Computed values

Compound	System	Theory	Remark	Oxygen-17 quadrupolar coupling C_Q [MHz]
low-density a-InGaZnO₄ model with ρ = 4.75 g·cm⁻³	O atom (bonded to 1 In, 2 Ga and 1 Zn; 2.86 Å from the defect) at interstitial H (charge -1; as H on metal; nearest metals Ga at 1.6 Å, Ga at 3.3 Å, Zn at 3.5 Å, Zn at 3.5 Å and Ga at 3.6 Å)	LAK on r²SCAN geometries	such values missed their lab check; a learned potential made the glass; usually not the lowest form at this charge; includes a lasting rearrangement of the glass	2.21